{"formula": "Ge", "sg": "Fd3̄m", "case": "under (110)[11̄0] shear, all other stress components relaxed", "xc": "r2SCAN meta-GGA", "shortest Ge–Ge bond length at peak stress among bonds present in the unstrained crystal [Å]": 2.48, "length of the longest original Ge–Ge bond at the stress maximum [Å]": 2.50}
{"formula": "bare Co(0001)", "case": "O atom (in OH; bonded to H, and to 3 Co of the surface; one of 2 alike) of reacted H2O2 (split into 2 × OH (on Co)), coverage 1.19 per nm²", "xc": "r²SCAN on r²SCAN+rVV10 geometries", "remark": "other products may be lower", "Bader effective charge of oxygen in the ground state [e]": -1.26, "Bader atomic charge q(O) in the core-hole final state, hole charge counted [e]": -0.91, "core-hole-induced increase in the adsorbate's Bader electron count (overestimates CT)": 0.48}
{"formula": "Ir(111) slab with a p(2×2) array of O adatoms in threefold fcc positions (¼ monolayer)", "case": "C atom (in C6H14NSi; bonded to 3 H and C; one of 4 alike) of reacted SiH3(NiPr2) (split into C6H14NSi (on Ir and O), 2 × H (on Ir) and OH (with O from the slab, with no bond to the surface)), θ = 0.98 nm⁻²", "xc": "RPBE ΔSCF on r²SCAN+rVV10 geometries", "remark": "not checked against measurements; other products may be lower", "chemical shift of the carbon 1s binding energy relative to C with 3 H and one C as neighbours in SiH₃(NiPr₂) vapour after adding the work function of the surface without adsorbate [eV]": -0.99}
{"formula": "amorphous InGaZnO_x (In/Ga/Zn molar ratio 1/4/1)", "case": "O atom (bonded to 2 Ga and 1 Zn; 3.19 Å from the defect) at an O vacancy (charge 0; the missing O was bonded to 3 Ga; nearest metals Ga at 1.6 Å, Ga at 1.7 Å, Ga at 2.4 Å, Ga at 2.8 Å and Ga at 3.2 Å)", "xc": "r2SCAN meta-GGA", "remark": "such values missed their lab check; a learned potential made the glass", "C_Q(¹⁷O) [MHz]": 3.48, "η (EFG)": 0.78}
{"formula": "ZnO:Ta (P6_3mc, N_Ta = 8.8×10²⁰ cm⁻³, substitutional on 2.08% of the Zn sublattice)", "case": "periodic impurity array (q = 0), undoped r2SCAN latt. params., site sym. 3m, w/o SOC", "xc": "TASK on r²SCAN geometries", "remark": "the same calculation in HSE06 missed its lab check", "calculated host band gap change from the same number of free electrons alone (jellium countercharge, no dopant atoms) [eV]": -0.045, "absorption-edge upshift ΔE (undoped host + jellium, same electron concentration n) [eV]": 1.059, "optical mass of the pristine host at the same free-electron density with compensating jellium [m_e]": 0.431, "unscreened ω_p of the jellium-compensated pristine host at equal electron concentration [eV]": 1.68}
{"formula": "amorphous form of InGaZnO₄", "case": "Zn atom (bonded to 4 O; 2.71 Å from the defect) at an O vacancy (charge 0; the missing O was bonded to 1 Ga and 2 Zn; nearest metals Zn at 1.6 Å, Ga at 1.7 Å, Zn at 1.8 Å, Zn at 2.7 Å and Zn at 3.3 Å)", "xc": "HSE06 on r²SCAN geometries", "remark": "such values missed their lab check; a learned potential made the glass", "QCC C_Q for Zn-67 [MHz]": 11.0}
{"formula": "polar orthorhombic (Pca21) HfO₂ with Ca on 3.12% of the cation sites and compensating vacancies on 1.56% of the O sites", "case": "ε_xx = ε_yy = +3% referred to the polar phase's (111) plane, this phase's own lowest-energy orientation, one SQS realization, Hf₃₁CaO₆₃", "xc": "HSE06 on r²SCAN+rVV10 geometries", "remark": "not checked against measurements", "HOMO offset relative to the polar Pca2_1 film, with levels aligned at the anions [eV]": 0.00, "ΔE_C relative to the polar Pca21 film (aligned at the anions) [eV]": 0.00}
{"formula": "free-standing rutile (P42/mnm) TiO₂(101) slab with 6 cation layers", "case": "2×1 cell, with 1 × (O replaced by 2 F) on each face per 50 Å² cell", "xc": "one-shot HSE06 on r²SCAN+rVV10 orbitals and geometries", "remark": "not checked against measurements; one-shot gaps come out too wide in this compound; the k-mesh can miss a band edge", "electron affinity from the bulk CBM, averaged over both surfaces [eV]": 4.54}
{"formula": "polar orthorhombic (Pca21) Hf₀.₅Zr₀.₅O₂ with La on 18.8% of the cation sites and compensating vacancies on 4.69% of the O sites", "case": "no applied stress, random alloy modelled by one Hf₁₃Zr₁₃La₆O₆₁ SQS, single-domain, axis convention: 1 the longest axis, 3 parallel to P on the fluorite-referenced branch", "xc": "HSE06 hybrid DFT", "remark": "not checked against measurements; the polar phase is strongly distorted", "elastic stiffness coefficient c11 (Voigt notation) [GPa]": 298, "elastic stiffness coefficient c22 (Voigt notation) [GPa]": 330, "elastic stiffness coefficient c33 (Voigt notation) [GPa]": 334, "elastic stiffness coefficient c23 (Voigt notation) [GPa]": 118, "elastic stiffness coefficient c13 (Voigt notation) [GPa]": 100, "elastic stiffness coefficient c12 (Voigt notation) [GPa]": 114}
{"formula": "gas-phase electron-impact dissociative ionization e + PH₂(SH) → PH(SH)⁺ + H + 2e", "xc": "PBE0-D3(BJ)//ωB97X-D3(BJ)", "remark": "not checked against measurements", "thermochemical threshold at 0 K [eV]": 11.30}
{"formula": "gas-phase dissociation BMe3(AsH3)⁺ → BMe3 + AsH3⁺", "xc": "ωB97M-V//ωB97X-D3(BJ)", "remark": "not checked against measurements", "dissociation energy at 0 K [eV]": 0.74}
{"formula": "amorphous Si₃N₄ with surface densities of 4.3 NH₂ and 4.3 NH per nm²", "case": "MoCl5 adsorbed on a full inhibitor layer of benzenethiol (bound by PhSH + NH2* → C6H5S* + NH3; 3.4 per nm²), less one molecule per cell,, simulation cell cross-section 1.16 nm²", "xc": "r²SCAN+rVV10", "remark": "not checked against measurements; one patch of a glass that a learned potential made; the slab has a lower form", "molecular adsorption energy, E(surface + molecule) − E(surface) − E(molecule) [eV]": -1.28}
{"formula": "wurtzite AlN", "sg": "P6₃mc", "case": "manganese at an interstitial site, defect charge of +1", "xc": "r2SCAN meta-GGA", "Mn–N interatomic distance (3 closest N neighbours) [Å]": 2.11, "spring constant along the Mn–N axis for each of the 3 nearest N atoms [eV/Å²]": 8.2, "Mn–Al interatomic distance (3 closest Al neighbours) [Å]": 2.18, "spring constant along the Mn–Al axis for each of the 3 nearest Al atoms [eV/Å²]": 11.3, "manganese–nitrogen separation for the 4th to 6th closest neighbouring nitrogen atoms [Å]": 2.22, "Mn–N stretching force constant for the 4th to 6th nearest N atoms [eV/Å²]": 3.9}
{"formula": "amorphous InGaZnO_x (In/Ga/Zn molar ratio 3/2/1)", "case": "In atom (neighbours O at 2.06, 2.08, 2.12, 2.54 and 2.54 Å; H at 1.74 Å; nearest metal Zn at 3.03 Å; 1.74 Å from the defect) at interstitial H (charge -1; as H on metal; nearest metals In at 1.7 Å, In at 2.0 Å, Ga at 2.6 Å, Ga at 2.7 Å and Ga at 3.5 Å)", "xc": "r2SCAN meta-GGA", "remark": "not checked against measurements; a learned potential made the glass; usually not the lowest form at this charge; without the cell's charged background, about 0.2 eV higher per unit of positive charge; with the core hole its sign may differ", "initial-state In 1s core-level shift (CLS) from the mean In binding energy in the defect-free film [eV]": -0.34, "change in the atom's initial-state In 1s binding energy on introducing the defect [eV]": 0.05}
{"formula": "gas-phase dissociation AlMe(nBu) → AlMe + nBu", "xc": "CCSD(T)//ωB97X-D3(BJ)", "remark": "not checked against measurements", "bond dissociation energy D_0 [eV]": 1.63}
{"formula": "freestanding 1T-HfS₂ monolayer with one Cu adatom", "xc": "rev-vdW-DF2", "q at E_F = E_VBM + E_g/2 [e]": 1}
{"formula": "SiO₂(101) (α-cristobalite, 4.9 NH₂/nm²)", "case": "band of the scissor of NH2 bonded to Hf and Si (mixed with the scissor of NH2 bonded to Si; 2 modes per cell) at the reacting site after the step N-H* + HfCl4 → N-HfCl3* + HCl, supercell cross-section 1.6 nm²", "xc": "DFT (PBEsol)", "remark": "not checked against measurements; one of several forms of this termination; the product may have lower forms; rough, from few k-points", "IR intensity per cell summed over both in-plane directions [km/mol]": 18}
{"formula": "InGaZnO4 (R3m) with Ta on 11.1% of the In sites (1.4×10²¹ cm⁻³)", "case": "crystal with Ga and Zn in separate layers, periodic array of neutral dopants, at the undoped r2SCAN lattice, no spin-orbit coupling", "xc": "TASK on r²SCAN geometries", "remark": "the same calculation in HSE06 missed its lab check; its carriers are neither clearly free nor bound", "calculated doping-induced band gap change between the host-like band edges [eV]": -0.089}
{"formula": "wurtzite GaN", "sg": "P63mc", "case": "interstitial P, with the pure elements as reservoirs", "xc": "HSE06 hybrid DFT", "remark": "a lower state may be missing; not checked against measurements", "formation energy ΔE_f with the Fermi level at the center of the bandgap [eV]": 6.56, "lowest-formation-energy charge state at midgap [e]": 1, "formation energy (charge +3, Fermi level at VBM) [eV]": 1.77, "formation energy (charge +1, Fermi level at VBM) [eV]": 4.96, "formation energy (charge 0, Fermi level at VBM) [eV]": 6.75, "formation energy (charge -1, Fermi level at VBM) [eV]": 9.57}
{"formula": "Pca2_1 HfO₂ (011) slab in vacuum (8 cation layers)", "case": "P ∥ c, OH⁻(ads) on the P+ face and H⁺(ads) on the P− face, 1 of each per 37 Å² cell", "xc": "one-shot HSE06 on r²SCAN+rVV10 orbitals and geometries", "remark": "not checked against measurements; rough, as the bare film leaves this phase", "formation energy per pair of surface charges from the clean film and H₂O (negative when energetically favoured) [eV]": -0.892}
{"formula": "gaseous CClBr3", "case": "name: tribromochloromethane", "xc": "ωB97X-D3(BJ)", "distance between C and Cl [Å]": 1.752, "C–Br interatomic distance (central atom to ligand) [Å]": 1.923, "bromine–carbon–bromine angle [degrees]": 109, "Br-C-Cl bond angle [degrees]": 110}
{"formula": "the gas-phase reaction CoCp(CO)2 + Si(CH3)(OSiH3)3 → Co(CH3)(CO)2 + Si(OSiH3)3(cyclo[CHCHCHCHCH])", "case": "second reactant: a molecular model of a methyl; surface modeled: a low-k organosilicate", "xc": "transition-state theory with Eckart tunneling on r²SCAN-D4//ωB97X-D3(BJ)", "remark": "not checked against measurements; needs a change of spin, so may be far slower", "log10 of the HPL rate coefficient (cm³ molecule⁻¹ s⁻¹) on the triplet PES at 100 °C": -54.9, "log10 of the HPL rate coefficient (cm³ molecule⁻¹ s⁻¹) on the triplet PES at 200 °C": -46.7, "log10 of the HPL rate coefficient (cm³ molecule⁻¹ s⁻¹) on the triplet PES at 300 °C": -41.2, "log10 of the HPL rate coefficient (cm³ molecule⁻¹ s⁻¹) on the triplet PES at 400 °C": -37.4}
{"formula": "one N atom replacing one O atom in amorphous In-Ga-Zn oxide (In:Ga:Zn atomic ratio 4:1:1)", "xc": "r2SCAN meta-GGA", "remark": "a learned potential made the glass; not checked against measurements, and a related check on crystals missed; only 7 of 14 sites gave a value; the sites that gave a value needn't be typical", "SD over sites of the energy of incorporation from ½N₂ into an existing oxygen vacancy (charge 0 before, -1 after, Fermi level at the conduction band edge) [eV]": 0.38}
{"formula": "Mo", "sg": "Im3̄m", "case": "substrate-free layer, 3 nm thick, parallel to the (111) plane, decomposed using atomic-sphere projections, conduction along [101̄] at 300 K, film of 33 atomic planes", "xc": "r2SCAN meta-GGA", "layer-resolved ballistic conductance fraction (layer 7 from the top) [%]": 2.4, "layer-resolved ballistic conductance fraction (layer 8 from the top) [%]": 3.0, "layer-resolved ballistic conductance fraction (layer 9 from the top) [%]": 2.7, "layer-resolved ballistic conductance fraction (layer 10 from the top) [%]": 3.4, "layer-resolved ballistic conductance fraction (layer 11 from the top) [%]": 2.8, "layer-resolved ballistic conductance fraction (layer 12 from the top) [%]": 3.2}